First-principles data

crystal & space group & case & method & molecular CO$_2$ adsorption energy (DFT, r2SCAN) [eV] \\
\hline
Ga27As26N & F-43m & (110) surface & DFT (r2SCAN) & -0.19 \\
intermetallic Fe$_3$Ir$_5$ & Cmmm, no. 65 & (221)-oriented surface & DFT (r2SCAN) & -0.30 \\